According to RPBE on r2SCAN geometries, dissolved Ta in PtAl2 [Fm-3m] (rich limits set by the pure elements or spontaneous vacancies, ignoring other compounds) (remark: the same calculation in r2SCAN missed its lab check) has an activation energy for Al-vacancy-mediated diffusion at equilibrium under Pt-rich conditions, referenced to the most stable site of 2.01 eV and an equilibrium activation energy Q for diffusion via Al vacancies in the Al-rich limit, measured from its lowest-energy site of 3.33 eV.
At the PBEsol on r2SCAN geometries level, dissolved Co in ScAl [Pm-3m] (rich limits set by the pure elements or spontaneous vacancies, ignoring other compounds) (remark: the same calculation in r2SCAN missed its lab check; this route is in doubt) shows an activation energy for Al-vacancy-mediated diffusion at equilibrium under Sc-rich conditions, referenced to the most stable site of 2.96 eV and an equilibrium activation energy Q for diffusion via Al vacancies in the Al-rich limit, measured from its lowest-energy site of 4.34 eV.
According to r2SCAN, Ru in solid solution in rhodium aluminide (RhAl) [#221] (Δμ_i ≤ 0 and vacancy E_f ≥ 0 as the only bounds on the rich limits, no limits from other compounds) (remark: this method missed its lab check; this route is in doubt) has an activation energy for Al-vacancy-mediated diffusion at equilibrium under Rh-rich conditions, referenced to the most stable site of 3.49 eV and an equilibrium activation energy Q for diffusion via Al vacancies in the Al-rich limit, measured from its lowest-energy site of 8.84 eV.
At the PBEsol on r2SCAN geometries level, Zr in solid solution in scandium trialuminide (Al₃Sc) [#221] (Δμ_i ≤ 0 and vacancy E_f ≥ 0 as the only bounds on the rich limits, no limits from other compounds) (remark: the same calculation in r2SCAN missed its lab check; this route is in doubt) shows an equilibrium activation energy Q for diffusion via Al vacancies in the Al-rich limit, measured from its lowest-energy site of 5.68 eV and an activation energy for Al-vacancy-mediated diffusion at equilibrium under Sc-rich conditions, referenced to the most stable site of 2.52 eV.
According to optB86b-vdW on r2SCAN geometries, dissolved K in CuAl2 [I4/mcm] (rich limits set by the pure elements or spontaneous vacancies, ignoring other compounds) (remark: the same calculation in r2SCAN missed its lab check) has an activation energy for Al-vacancy-mediated diffusion at equilibrium under Cu-rich conditions, referenced to the most stable site of 1.64 eV and an equilibrium activation energy Q for diffusion via Al vacancies in the Al-rich limit, measured from its lowest-energy site of 1.88 eV.
According to optB86b-vdW on r2SCAN geometries, Ir in solid solution in niobium trialuminide (NbAl₃) [#139] (Δμ_i ≤ 0 and vacancy E_f ≥ 0 as the only bounds on the rich limits, no limits from other compounds) (remark: the same calculation in r2SCAN missed its lab check) has an activation energy for Al-vacancy-mediated diffusion at equilibrium under Nb-rich conditions, referenced to the most stable site of 3.53 eV and an equilibrium activation energy Q for diffusion via Al vacancies in the Al-rich limit, measured from its lowest-energy site of 5.41 eV.